Calculated properties

NbVS3 (space group P6322) by r2SCAN+rVV10 => formation energy from the elements -1.35 eV/atom
Ga1 Nb1 O5 Sb1 (space group C2/c) by r2SCAN+rVV10 => density 5.93 g/cm3, decomposition energy ΔE_d (compound minus competing phases) 66 meV atom⁻¹, cohesive energy of the solid 5.57 eV/atom
Pd5Te3 (space group R3) by r2SCAN+rVV10 => total magnetic moment per atom 0.00 μB per atom
Ba2 O6 Sr1 W1 (111) surface (space group Fm-3m) by DFT-r2SCAN (remark: perhaps lowered by a distortion) => surface formation energy 1.00 J m⁻²